Crystal, System, Method, Remark, Result
oxygen vacancy near the GeO2/Ge(110) interface, "at a depth of 5.2 Å in amorphous GeO2 from interface 1, 2-fold coordinated by Ge", DFT-r2SCAN, one site in one model; one charge is only metastable; the same calculation in HSE06 missed its lab check, (+2/+1) charge transition level above the Ge VBM -0.56 eV; (+2/0) charge transition level above the Ge VBM -1.20 eV; (+1/0) charge transition level above the Ge VBM -1.85 eV
O vacancy decorated with 2 H atoms in the interfacial region of Al2O3 on Ge(001), 0.4 Å deep in a-Al2O3 from interface 1 (top (001) surface of Ge), TASK, one site in one model; a metastable level in HSE06; the passivant doesn't stay bonded at the defect; includes a wider rearrangement of the stack; the same calculation in HSE06 missed its lab check, (+1/0) charge transition level above the Ge VBM 0.16 eV